Formula, Space group, Case, Method, "Mean distance from Cl to 3 Zn neighbours (for the defect's Cl, 64-site cell, one k-point) [Å]"
ZnTe, F-43m, "Cl on Te's site, charge +1, C3v symmetry", RPBE at r2SCAN's lattice, 2.646